Computed values

At the DFT-PBEsol level, orthorhombic Pb₃ZrTiRuO₉ in Amm2 (+2.4% equibiaxial strain in (100)) (remark: doubtful: the k-mesh, or the interpolation on it, may be too coarse) shows a net moment of 0.06 μB/atom.
According to HISS, tetragonal Fe₂PdB₂ in P4/mbm has a net moment of 1.17 μB/atom.
According to MS-B86bl, trigonal NbV₂Se₄Te₂ in P3m1 (ferromagnetic configuration) has a net moment of 0.32 μB/atom.
According to MS-B86bl, orthorhombic VPd₂Au in Cmcm (remark: not the ground state) has a net moment of 0.45 μB/atom.
According to DFT-HSE06, tetragonal CoPd₄Ni₂Cu in P4mm (remark: doubtful: the cell isn't fully relaxed) has a net moment of 0.69 μB/atom.
According to DFT-r2SCAN, YMn3Ga9 in C2/m (+3% uniaxial strain along [001], other dimensions held) has a net moment of 0.70 μB/atom.
According to DFT-PBEsol, tetragonal MnPd₂Pt₉ in P4/mmm (at the lattice parameters of MnCo₂Pt₉) (remark: doubtful) has a net moment of 0.33 μB/atom.
According to DFT (LDA), trigonal Ba₃RuFe₂Se₉ in P3̄m1 has a net moment of 0.60 μB/atom.
According to DFT (LDA), monoclinic MnAuSe₄ in P2/m (all spins aligned parallel) has a net moment of 0.33 μB/atom.
At the DFT-PBEsol level, monoclinic CoCr₂Se₄ in C2/m (+1.5% equibiaxial strain in (001)) shows a net moment of 1.00 μB/atom.
According to DFT (LDA), AgLiMnAsTe4 in I-4 has a net moment of 0.51 μB/atom.
At the DFT-PBEsol level, orthorhombic CePt in Cmcm shows a net moment of 0.19 μB/atom.